When Se on Si's site near the interface of pseudomorphic Si0.75Ge0.25 on Si(001) (2.0 Å into the Si from interface 1, Si coordination 4) is calculated with HISS (remark: one site in one model; shallow levels aren't counted), the stable charge state at the VBM of Si0.75Ge0.25 is 2 e and the stable charge state at the CBM of Si0.75Ge0.25 is 0.00 e.